Q: What does r2SCAN+rVV10 give for Pnma Ni2Si(001) on Fm-3m ZrO2(110)?
A: The shortest interfacial contact distance is 1.75 Å and the interfacial dipole energy is 1.86 eV.

Q: What does r2SCAN+rVV10 give for Pt(001) on TiO2(101) (rutile structure) (remark: this method failed a lab check: a work of adhesion's change between two substrates)?
A: The interfacial work of separation is 1.42 J/m², the interfacial work of adhesion (bounded above by 2γ of the metal) is 1.42 J/m² and the contact angle (CA) is 116 degrees.

Task: estimate the r2SCAN+rVV10 result for the cubic CoSi2(110)/orthorhombic GeSe(001) interface (remark: this method failed a lab check: work of separation).
Answer: interfacial work of separation 0.969 J/m²

Task: estimate the HSE06 with r2SCAN's spin-orbit shift result for the MoTe2/PtSSe vdW heterojunction.
Answer: calculated energy gap of PtSSe 2.11 eV and calculated energy gap of MoTe2 1.37 eV

Q: What does r2SCAN+rVV10 give for the fcc Cu(111)/face-centered cubic Pt(111) interface, lattice match 2?
A: The interfacial work of separation is 4.01 J/m², the shortest interfacial contact distance is 2.44 Å and the Φ(Cu) − Φ(Pt) is -0.817 eV.

Q: What does r2SCAN+rVV10 with HSE06 band edges give for a 3C-Ag(110) contact to orthorhombic ScAlO3(001), lattice match 4 (remark: this method failed a lab check: a barrier's change between two metals on one substrate)?
A: The barrier height ΦBn is 2.96 eV and the barrier height ΦBp is 3.58 eV.

Task: estimate the r2SCAN result for Mg2ScO3 [Immm].
Answer: heat of formation -2.87 eV atom⁻¹

Task: estimate the r2SCAN result for alpha-GaAsO4.
Answer: ρ_calc 4.20 g/cm^3, energy relative to competing phases -60 meV/atom and atomization energy per atom 4.50 eV atom⁻¹
In the lab, GaAsO4 (P3121) shows a density of 4.2 g/cm³ (hexagonal, calculated from X-ray cell).

Q: What does r2SCAN+rVV10 with HSE06 band edges give for K2NiF4-type Ba2ZrS4(001) on a triclinic HfZrO4(001) [baddeleyite (001)] substrate?
A: The valence band step from HfZrO4 to Ba2ZrS4 is 1.73 eV and the conduction band step from HfZrO4 to Ba2ZrS4 is -2.28 eV.

Q: What does r2SCAN+rVV10 with HSE06 band edges give for the Bi2Te3/MgAl2Se4 vdW heterojunction?
A: The conduction band step from MgAl2Se4 to Bi2Te3 is -1.69 eV.

Task: estimate the r2SCAN+rVV10 result for the tetragonal ZrSiSe(001)/tetragonal AgYTe2(001) interface.
Answer: shortest interfacial contact distance 3.12 Å and interfacial dipole energy 0.0812 eV

Task: estimate the r2SCAN+rVV10 with HSE06 band edges result for P4mm BaTiO3(100) on I-42m Cu2ZnSiTe4(110).
Answer: valence band step from Cu2ZnSiTe4 to BaTiO3 -2.73 eV and conduction band step from Cu2ZnSiTe4 to BaTiO3 -0.320 eV